Simulation summary

r2SCAN+DMFT at 600 K with a fixed double counting, paramagnetic predicts that MnTa3Ti4 (space group Im-3m) (double counting: fixed, bands: r2scan, kelvin: 600) has an energy gap from paramagnetic DMFT of 0.0 eV, an effective mass enhancement from dynamical mean-field theory of 1.50, a DMFT electronic specific heat coefficient per formula unit of 53.6 mJ/(mol K²), a long-time μ_loc (DMFT) of 1.76 Bohr magnetons and an instantaneous local moment (DFT+DMFT) of 2.63 Bohr magnetons.
r2SCAN+DMFT at 600 K with a fixed double counting, paramagnetic gives H5Mn4V (space group I4/m) (double counting: fixed, bands: r2scan, kelvin: 600) an energy gap from paramagnetic DMFT of 0.0 eV, a largest long-lived local moment along one axis in paramagnetic DMFT of 1.47 Bohr magnetons and a maximum DMFT instantaneous local moment √⟨m_z²⟩ of 2.46 Bohr magnetons.
PBEsol+DMFT at 600 K with a fixed double counting, paramagnetic gives CoHfSn (space group P-62m) (double counting: fixed, bands: pbesol, kelvin: 600) an energy gap from paramagnetic DMFT of 0.0 eV, an effective mass enhancement from dynamical mean-field theory of 1.34, a DMFT electronic specific heat coefficient per formula unit of 3.0 mJ/(mol K²), a largest long-lived local moment along one axis in paramagnetic DMFT of 0.22 Bohr magnetons and a maximum DMFT instantaneous local moment √⟨m_z²⟩ of 1.44 Bohr magnetons.
r2SCAN+DMFT at 600 K with a fixed double counting, paramagnetic gives NiPd5Se (space group P4/mmm) (double counting: fixed, bands: r2scan, kelvin: 600) an energy gap from paramagnetic DMFT of 0.0 eV, a largest long-lived local moment along one axis in paramagnetic DMFT of 0.81 Bohr magnetons and a maximum DMFT instantaneous local moment √⟨m_z²⟩ of 1.05 Bohr magnetons.
r2SCAN+DMFT at 600 K with U = 2 eV and J = 0.48 eV, paramagnetic gives AlNb2O6 (space group P4_2/mnm) (u: 2.0, j: 0.48, double counting: following, bands: r2scan, kelvin: 600) an energy gap from paramagnetic DMFT of 0.0 eV and a maximum DMFT instantaneous local moment √⟨m_z²⟩ of 1.39 Bohr magnetons.
r2SCAN+DMFT at 600 K with a fixed double counting, paramagnetic predicts that AlCo3NiSi3 (space group Pm) has an energy gap from paramagnetic DMFT of 0.0 eV, an effective mass enhancement from dynamical mean-field theory of 1.49, a DMFT electronic specific heat coefficient per formula unit of 19.5 mJ/(mol K²), a maximum DMFT instantaneous local moment √⟨m_z²⟩ of 1.32 Bohr magnetons and a largest long-lived local moment along one axis in paramagnetic DMFT of 0.24 Bohr magnetons.
PBEsol+DMFT at 600 K with a fixed double counting, paramagnetic gives CoPd5Ge3 (space group P-62m) (double counting: fixed, bands: pbesol, kelvin: 600) an energy gap from paramagnetic DMFT of 0.0 eV, an effective mass enhancement from dynamical mean-field theory of 1.89, a DMFT electronic specific heat coefficient per formula unit of 32.8 mJ/(mol K²), a largest long-lived local moment along one axis in paramagnetic DMFT of 0.77 Bohr magnetons and a maximum DMFT instantaneous local moment √⟨m_z²⟩ of 1.51 Bohr magnetons.
PBEsol+DMFT at 600 K with a fixed double counting, paramagnetic gives Mn4Ti5 (space group P-3m1) (double counting: fixed, bands: pbesol, kelvin: 600) an energy gap from paramagnetic DMFT of 0.0 eV, an effective mass enhancement from dynamical mean-field theory of 1.60, a DMFT electronic specific heat coefficient per formula unit of 58.3 mJ/(mol K²), a largest long-lived local moment along one axis in paramagnetic DMFT of 1.00 Bohr magnetons and a maximum DMFT instantaneous local moment √⟨m_z²⟩ of 2.31 Bohr magnetons.